DFT results

In1 La1 Te2 (R3m, No. 160) by r2SCAN+rVV10 → shortest La–Te distance 3.21 Å, shortest In–Te distance 3.40 Å
Ag3 Al1 Mg2 (Cmmm, No. 65) by r²SCAN → volume 17.3 A^3/atom